Simulation summary

Sc3Pt2AuSiSb2 [No. 44]
functional: r²SCAN
formation energy: -1.12 eV/atom

Bi2Sb4Te9 [P-3m1]
functional: rev-vdW-DF2
formation energy: -0.15 eV/atom